crystal; system; theory; remark; intensity-weighted average harmonic wavenumber [cm⁻¹]; harmonic wavenumber after deuteration (H → D) [cm⁻¹]
α-cristobalite SiO2(101) with 4.9 single silanols per nm²; "band of the Si-O stretch of OH bonded to Si (mixed with the motion of the slab's own bonds; bend of OH bonded to Si; 5 modes per cell) at the reacting site before the step O-Ru(C5H5)(CO)2* + H2O → O-Ru(OH)(CO)2* + CpH (earlier: RuCpEt(CO)2 binds at O-H and loses Et as C2H6), 1.6 nm² cell"; r²SCAN+rVV10; such values missed their lab check in r2SCAN+rVV10; 915; 905